Calculated properties

We ran PET-OMat-S (machine-learned potential) on B2 PdMn (+2.4% isotropic strain within the (001) plane) (remark: not the ground state) and found that its energy relative to the unstrained cell is 1.088 meV/atom and its mean in-plane stress, positive in tension is 0.982 GPa.

We ran DFT (PBEsol) on ScZnGaO4 [R3m] (+2.4% biaxial strain in the (0001) plane) and found that its energy relative to the unstrained cell is 10.67 meV/atom and its mean in-plane stress, positive in tension is 6.190 GPa.